According to r²SCAN, bcc Mo Σ5 (210)[001] symmetrical tilt grain boundary with Sb impurity (substituting for Mo 0.3 Å from the boundary plane, one solute atom per 0.89 nm²) (remark: this method missed its lab check) has an energy change on moving the solute from a substitutional site in bulk Mo to the segregation site of -0.68 eV.